First-principles data

formula  system  theory  remark  classical turning point at 1000 eV [Å]  classical turning point at 3000 eV [Å]
single gas-phase pair of neutral Ca and Pd atoms  energies in the center-of-mass system, collision at zero impact parameter, lowest state found  scalar-relativistic MP2  not checked against measurements  0.587  0.4006